DFT results

With PBE, we obtain for Hf4SnGeSi2O16 (space group P-4m2) (remark: doubtful) a hole mass (harmonic mean over directions) of 3.073 m_e. With PBE, we obtain for monoclinic K<sub>2</sub>Na<sub>2</sub>H<sub>4</sub>Se<sub>3</sub>S (space group Cm) a hole mass (harmonic mean over directions) of 0.900 m_e and an energy of mixing from KNaH2S2 and KNaH2Se2 in the Pm structure of -1.117 meV/atom. Calculations on a two-dimensional crystal of rhombohedral ordered In<sub>0.5</sub>Ga<sub>0.5</sub>O (space group R3m) (1 layer) with PBE+D3(BJ) yield a hole mass (harmonic mean over directions) of 2.664 m_e. Calculations on monoclinic In₃TeSeS (space group Cm) with PBE+D3(BJ) (remark: doubtful) yield a hole mass (harmonic mean over directions) of 0.501 m_e. With PBE, we obtain for monoclinic ordered InAl<sub>0.5</sub>Ga<sub>0.5</sub>O<sub>3</sub> (space group Cm) (remark: doubtful) a hole mass (harmonic mean over directions) of 3.572 m_e. With revPBE+D3(BJ), we obtain for rhombohedral ZnSiN<sub>2</sub> (space group R-3m) a hole mass (harmonic mean over directions) of 0.674 m_e. With PBE, we obtain for triclinic Al<sub>7</sub>P<sub>3</sub>SbAs<sub>3</sub> (space group P1) a hole mass (harmonic mean over directions) of 0.334 m_e and an energy of mixing from Al7P3As4 and Al7P3Sb4 in the C2 structure of 6.978 meV/atom. Calculations on rhombohedral ordered Cd<sub>0.75</sub>Zn<sub>0.25</sub>Te<sub>0.75</sub>Se<sub>0.25</sub> (space group R3m) with PBE+D3(BJ) yield a hole mass (harmonic mean over directions) of 0.181 m_e. With r2SCAN, we obtain for trigonal Mg<sub>3</sub>Zn<sub>2</sub>CdTe<sub>6</sub> (space group P31m) a hole mass (harmonic mean over directions) of 0.338 m_e and an energy of mixing from MgZnTe2 and MgCdTe2 in the P3m1 structure of -3.877 meV/atom. With PBEsol, we obtain for tetragonal ordered Hf<sub>0.5</sub>Zr<sub>0.5</sub>GeO<sub>4</sub> (space group I-4) (remark: doubtful) a hole mass (harmonic mean over directions) of 1.387 m_e. With mBJ, we obtain for AlInP6O18 (space group P1) (remark: doubtful) a hole mass (harmonic mean over directions) of 3.711 m_e. Calculations on monoclinic MgNiCr<sub>2</sub>O<sub>8</sub> (space group C2/m) with PBE+U yield a hole mass (harmonic mean over directions) of 1.606 m_e and a largest spin moment on one atom of 1.671 μB. With PBEsol+D3(BJ), we obtain for a sheet of InGaSe2 (space group P-3m1) (1 layer) a hole mass (harmonic mean over directions) of 3.167 m_e. Calculations on rutile-type SiO<sub>2</sub> with LAK yield a hole mass (harmonic mean over directions) of 1.259 m_e. Calculations on monoclinic In<sub>3</sub>AlGa<sub>2</sub>Se<sub>6</sub> (space group Cm) with PBE+D3(BJ) yield a hole mass (harmonic mean over directions) of 0.298 m_e, a shear modulus (Hill average) of 18.72 GPa, a Young's modulus (Hill average) of 46.49 GPa, a highest zone-centre vibration of the computed cell of 330.0 cm⁻¹, an energy of mixing from InGaSe2 and InAlSe2 in the Cm structure of -3.755 meV/atom and a Poisson's ratio (Hill average) of 0.241. With PBEsol, we obtain for monoclinic InGaSc<sub>4</sub>N<sub>6</sub> (space group Cm) a hole mass (harmonic mean over directions) of 0.397 m_e. Calculations on Sn4TeS3Se4 (space group P3m1) with PBE+D3(BJ) yield a hole mass (harmonic mean over directions) of 0.603 m_e. Calculations on tetragonal ordered Ca<sub>2</sub>TiSi<sub>0.5</sub>Ge<sub>0.5</sub>O<sub>6</sub> (space group I4/mmm) with PBE (remark: doubtful) yield a hole mass (harmonic mean over directions) of 1.087 m_e. With PBE, we obtain for monoclinic HgGaAlTe<sub>4</sub> (space group C2) a hole mass (harmonic mean over directions) of 0.220 m_e. With rev-vdW-DF2, we obtain for monoclinic Se<sub>2</sub>S (space group C2) (remark: doubtful) a hole mass (harmonic mean over directions) of 0.328 m_e. With PBE, we obtain for RbSn4P3O12 (space group F-43c) a hole mass (harmonic mean over directions) of 2.320 m_e. With PBE, we obtain for Ba2CaZr3O9 (space group Amm2) (remark: doubtful) a hole mass (harmonic mean over directions) of 1.354 m_e. With PBE+D3, we obtain for monoclinic ordered In<sub>0.4</sub>Al<sub>0.6</sub>As<sub>0.4</sub>P<sub>0.6</sub> (space group Cm) a hole mass (harmonic mean over directions) of 0.383 m_e. With PBE, we obtain for monoclinic LuAlGa<sub>2</sub>O<sub>6</sub> (space group Cm) a hole mass (harmonic mean over directions) of 0.858 m_e.